Computed values

tetragonal Sn₂HfRuO₆ [P4/mmm] / MACE-MPA-0 (machine-learned potential) / heat of formation -1.79 eV per atom
tetragonal NaCa₂Nb₃O₁₀ [P4/mmm] / PBEsol / CBM effective mass 0.44 m_0